Simulation summary

PSeSN3Cl2 (P-1), on the lattice of VSeSN3Cl2
functional: r²SCAN+rVV10
remark: doubtful
harmonic average of the effective mass of holes over crystal directions: 0.830 mₑ

Na2PtC6N6 (P-31m, no. 162), +1% equibiaxial strain in (0001)
functional: DFT-r2SCAN
remark: doubtful
harmonic average of the effective mass of holes over crystal directions: 3.127 mₑ

Ca2Nb2O7 (C2/m, no. 12), -2% equibiaxial strain in (001)
functional: DFT-PBEsol
remark: doubtful
harmonic average of the effective mass of holes over crystal directions: 1.740 mₑ

Li2NbVTe4 (P-6m2, no. 187)
functional: DFT-r2SCAN
remark: doubtful: the gap is so narrow that the bands may be inverted
harmonic average of the effective mass of holes over crystal directions: 1.126 mₑ

LaLuO3 (P3m1, no. 156), uniaxial [11-20] strain of +0.75%
functional: AM05
harmonic average of the effective mass of holes over crystal directions: 1.097 mₑ

Zn2Sb2O7 (C2/m, no. 12), uniaxial [001] strain of +2.4%
functional: DFT-PBEsol
harmonic average of the effective mass of holes over crystal directions: 2.827 mₑ
E_strained − E_unstrained: 0.657 meV/atom
longitudinal stress in uniaxial tension (+) or compression (−): 0.756 GPa

β-CuCNS (R3m, no. 160)
functional: GLLB-SC
harmonic average of the effective mass of holes over crystal directions: 0.733 mₑ

C4H9Cl2F3O3PTeSb (P21/c, no. 14)
functional: optB88-vdW
harmonic average of the effective mass of holes over crystal directions: 3.989 mₑ